{"compound": "Ta₂NbV₂C₅", "space_group": "R3̄m", "system": "Ge-for-C substitution (next to 3 Nb and 3 V), substitution level 1/20", "method": "PBEsol", "remark": "doubtful: the cells may differ in a second way, such as a distortion that only some of them made, so their differences needn't come from the stated change", "D(E) averaged from about 0.4 eV below to about 0.4 eV above EF [states/eV per atom]": 0.366}
{"compound": "Al₄PdIr₂La", "space_group": "R3̄m", "system": "Ga-for-Al substitution (13-fold site), substitution level 1/16", "method": "r²SCAN", "D(E) averaged from about 0.4 eV below to about 0.4 eV above EF [states/eV per atom]": 0.372}
{"compound": "Mg2TaPd9", "space_group": "P4/mmm", "system": "Zn substituting for Mg, 1 in 8", "method": "rev-vdW-DF2", "D(E) averaged from about 0.4 eV below to about 0.4 eV above EF [states/eV per atom]": 0.700}
{"compound": "ScZrIrAg", "space_group": "F-43m", "system": "neutral Ir vacancy, 32-atom cell", "method": "r²SCAN", "D(E) averaged from about 0.4 eV below to about 0.4 eV above EF [states/eV per atom]": 0.739}
{"compound": "InAg₂Mg₂", "space_group": "P4/mbm", "method": "PBEsol", "remark": "doubtful", "D(E) averaged from about 0.4 eV below to about 0.4 eV above EF [states/eV per atom]": 0.269}
{"compound": "IrGe₂", "space_group": "Fm3̄m", "system": "Ga-for-Ge substitution, substitution level 1/16", "method": "r²SCAN+SOC", "D(E) averaged from about 0.4 eV below to about 0.4 eV above EF [states/eV per atom]": 0.452}
{"compound": "Ni₄BC", "space_group": "I422", "method": "LDA", "D(E) averaged from about 0.4 eV below to about 0.4 eV above EF [states/eV per atom]": 0.585}
{"compound": "WV₃Zr₂", "space_group": "R3̄m", "system": "Nb-for-Zr substitution, Nb doping level: 12.5%", "method": "HSE12s", "D(E) averaged from about 0.4 eV below to about 0.4 eV above EF [states/eV per atom]": 1.180}
{"compound": "MgMnAu14", "space_group": "P4/mmm", "system": "neutral Mg-on-Au antisite (site 2 of 5), 32-atom cell", "method": "PBEsol", "D(E) averaged from about 0.4 eV below to about 0.4 eV above EF [states/eV per atom]": 0.351, "spin polarization ratio near the Fermi energy [%]": -17.55, "net magnetic moment of the simulation cell (spin only) [μB]": 9.014, "maximum local spin moment [μB]": 4.195}
{"compound": "moncheite (PtTe₂)", "method": "HSE06", "D(E) averaged from about 0.4 eV below to about 0.4 eV above EF [states/eV per atom]": 0.302}
{"compound": "SnNbS₂Se₂", "space_group": "C2/m", "method": "LDA", "D(E) averaged from about 0.4 eV below to about 0.4 eV above EF [states/eV per atom]": 0.304}
{"compound": "Al₅Ru₈Ti₃", "space_group": "I4mm", "method": "SCAN+rVV10", "D(E) averaged from about 0.4 eV below to about 0.4 eV above EF [states/eV per atom]": 0.643}
{"compound": "Pd₅YCaGe₂", "space_group": "P4/mmm", "system": "As-for-Ge substitution, substitution level 1/8", "method": "optB88-vdW", "D(E) averaged from about 0.4 eV below to about 0.4 eV above EF [states/eV per atom]": 0.466}
{"compound": "L10 VIr", "space_group": "P4/mmm", "system": "Ge substituting for Ir, 1 in 16", "method": "r²SCAN+SOC", "D(E) averaged from about 0.4 eV below to about 0.4 eV above EF [states/eV per atom]": 0.930}
{"compound": "TiAu2Sn", "space_group": "P4/mmm", "system": "neutral Ti vacancy, 32-atom cell", "method": "PBEsol", "D(E) averaged from about 0.4 eV below to about 0.4 eV above EF [states/eV per atom]": 0.683}
{"compound": "NiTi₂", "space_group": "Fd3̄m", "system": "vanadium-for-Ti substitution (6-fold site), substitution level 1/16", "method": "SOGGA11", "D(E) averaged from about 0.4 eV below to about 0.4 eV above EF [states/eV per atom]": 1.567}
{"compound": "L12 Ru₃Nb", "system": "Mn-for-Nb substitution, substitution level 1/8", "method": "r²SCAN+rVV10", "D(E) averaged from about 0.4 eV below to about 0.4 eV above EF [states/eV per atom]": 1.037, "spin polarization ratio near the Fermi energy [%]": 0.95, "maximum local spin moment [μB]": 3.172}
{"compound": "Ga₃V₅", "space_group": "I4̄m2", "system": "neutral H interstitial defect, 32-atom simulation cell", "method": "PBEsol", "D(E) averaged from about 0.4 eV below to about 0.4 eV above EF [states/eV per atom]": 0.748}
{"compound": "Sc₇Cl₁₂", "space_group": "R3̄", "method": "SCAN", "D(E) averaged from about 0.4 eV below to about 0.4 eV above EF [states/eV per atom]": 0.721}
{"compound": "CuAgCo₃", "space_group": "Pm", "system": "Mg-for-Cu substitution (site 2 of 2), substitution level 1/8", "method": "PBEsol", "D(E) averaged from about 0.4 eV below to about 0.4 eV above EF [states/eV per atom]": 1.072, "spin polarization ratio near the Fermi energy [%]": -69.31, "net magnetic moment of the simulation cell (spin only) [μB]": 39.23, "maximum local spin moment [μB]": 1.746}
{"compound": "Zr6RhSn", "space_group": "Pm-3", "method": "LDA", "D(E) averaged from about 0.4 eV below to about 0.4 eV above EF [states/eV per atom]": 1.156}
{"compound": "MnRbAs", "space_group": "P4/nmm", "system": "neutral vacancy on the Rb sublattice, 24-atom simulation cell", "method": "optB88-vdW", "D(E) averaged from about 0.4 eV below to about 0.4 eV above EF [states/eV per atom]": 0.558, "net magnetic moment of the simulation cell (spin only) [μB]": 0.000, "maximum local spin moment [μB]": 3.151}
{"compound": "AlAuNb", "space_group": "P6̄m2", "system": "Zn-for-Al substitution, substitution level 1/12", "method": "r²SCAN", "D(E) averaged from about 0.4 eV below to about 0.4 eV above EF [states/eV per atom]": 0.567}
{"compound": "1T-NbSe₂", "system": "Sr-for-Nb substitution, substitution level 1/9", "method": "HSE06", "D(E) averaged from about 0.4 eV below to about 0.4 eV above EF [states/eV per atom]": 0.376}